Simulation summary

orthorhombic TiNb5Co6 in Immm by r2SCAN => partial DOS of Ti 3d states at E_F per eV and Ti atom 0.74, partial DOS of Nb 4d states at E_F per eV and Nb atom 0.57, partial DOS of Co 3d states at E_F per eV and Co atom 0.19
tetragonal ZrCo2P2 in I4/mmm by r2SCAN => elastic shear modulus 117 GPa, Young's modulus of elasticity 295 GPa, ν 0.26, mass density 7.11 g/cm3, modulus of hydrostatic compression 205 GPa, A^U 0.06
tetragonal Sc2ZrZn2 in P4/mbm by r2SCAN => unscreened free-electron (Drude) plasma energy 2.79 eV, minimum unscreened plasma energy over polarizations 2.28 eV, lowest bulk plasmon energy 14.10 eV, LSPR quality factor −ε′/ε″ (λ = 633 nm) 0.56, fraction of incident sunlight absorbed by an opaque specimen 40 %, visible transmittance T_vis at a film thickness of 10 nm 39 %
monoclinic Tl2BaThSe4 in P2/m by r2SCAN+rVV10 => calculated minimum vertical band gap in the presence of SOC 1.50 eV